Computed values

Q: What does r2SCAN give for InAl2Sb3 [No. 1] (uniaxially strained by +4.5% along [001], zero transverse strain)?
A: The computed energy band gap is 0.7 eV.

Task: estimate the PBE result for RbLaNiO3 [No. 44] (pressure: 2 GPa) (remark: doubtful: the gap is so narrow that the bands may be crossed or inverted).
Answer: computed energy band gap 0.1 eV

Q: What does PBEsol give for Pb2TiTaO6 [P4/mmm] (+1% uniaxial strain along [100], other dimensions held)?
A: The computed energy band gap is 0.0 eV.

Q: What does PBEsol give for a free-standing 2D crystal of SnO (tin monoxide) (+1.5% uniaxial strain along the shortest lattice vector)?
A: The computed energy band gap is 3.0 eV.

Q: What does PBE give for Ga2AlAs3 [No. 44]?
A: The computed energy band gap is 0.7 eV.

Task: estimate the r2SCAN result for ordered ZnSi0.25Ge0.75N2 [No. 1] (ε_[010] = +1.2%, uniaxial).
Answer: computed energy band gap 2.4 eV

Task: estimate the r²SCAN+D4 result for B2Te5 [No. 87].
Answer: computed energy band gap 0.9 eV

Experiment gives NiWO4 (wolframite, P2/c) a band gap of 2.97 eV.
Q: What does r2SCAN give for NiWO4 (nickel tungstate) [No. 65] (ferromagnetic configuration)?
A: The computed energy band gap is 0.0 eV.